Calculated properties

When a freestanding (-111)-oriented monoclinic Hf0.5Zr0.5O2 (P21/c) thin film with a thickness of 6 cation layers (Hf and Zr in alternate planes, with 2 H2O taken up on each face, doped with 2 Gd for Hf and 1 O vacancy per 44 Å² cell, dopants in the outermost cation layer at the face with the higher vacuum level before doping) is calculated with PBEsol on r2SCAN+rVV10 geometries (remark: the same calculation in r2SCAN+rVV10 missed its lab check), the dopant segregation energy relative to the middle of the slab (negative = favorable) is -0.867 eV per Gd.